First-principles data

1. uncharged 180° domain wall in a CuInP2S6-type monolayer of CuYP2Se6, started between two rows of mobile ions, two walls per 2 cells: r2SCAN+rVV10 (remark: not checked against measurements; the wall may be at a saddle, and functionals differ widely) DW energy EDW (negative if the striped state is preferred) -4.17 meV/Å, maximum polar displacement within a domain as a fraction of the single-domain value 1.04